Simulation summary

## rock-salt CZr
G0W0@HSE06 with spin-orbit coupling results
signed inversion gap at the G0W0 level (negative when bands are inverted): -1.71 eV
G0W0 class margin: 0.15 eV

## triclinic ReTe2 in P-1, no. 2
r²SCAN+rVV10 results
crystallographic density D_x: 9.36 g/cm³
energy above the convex hull of competing phases: 64 meV/atom
cohesion energy: 4.35 eV/atom
lab value: ReTe2 (orthorhombic, Pbca): density 9.712 g/cm³ (calculated from lattice constants)

## orthorhombic NaP5 in Pnma, no. 62
r²SCAN results
G: 22 GPa
elastic modulus (E): 56 GPa

## orthorhombic S2Sb2Se in Pnma, no. 62
HSE06+D3 results
magnetic moment: 0.00 μB per atom

## rhombohedral ordered ZnSe0.75S0.25 in R3m, no. 160
r²SCAN+rVV10 results
κ_L along a at room temperature (BTE, r2SCAN): 16.67 W/(m·K)
phonon thermal conductivity along b at room temperature from r²SCAN Boltzmann transport calculations: 16.67 W/(m·K)
κ_L,c(300 K) from DFT (r2SCAN) + phonon BTE: 14.90 W/(m·K)
Λ_50 at room temperature (phonon BTE, r2SCAN): 237.8 nm
r2SCAN-BTE orientationally averaged lattice thermal conductivity at room temperature in the isotopically pure limit: 16.75 W/(m·K)
proportion of heat-carrying phonon scattering due to four-phonon interactions in an r2SCAN BTE calculation at room temperature: 17.4 %

## Ca2LaZn in I4/mmm
r²SCAN+rVV10 results
compression modulus: 28 GPa

## hexagonal B3Ir(10-11) in P6_3/mmc, no. 194
r²SCAN results
work function Φ: 5.07 eV

## tetragonal GeO4V in I4_1md, no. 109, temperature: 300
r²SCAN results
remark: without scattering by spins
LTC in the direction of easiest heat flow at room temperature from the phonon Boltzmann equation at the r2SCAN level: 18.38 W/(m·K)
r2SCAN-BTE orientationally averaged lattice thermal conductivity at room temperature in the isotopically pure limit: 16.34 W/(m·K)
κ_L along a at room temperature (BTE, r2SCAN): 15.04 W/(m·K)
phonon thermal conductivity along b at room temperature from r²SCAN Boltzmann transport calculations: 15.04 W/(m·K)
κ_L,c(300 K) from DFT (r2SCAN) + phonon BTE: 18.38 W/(m·K)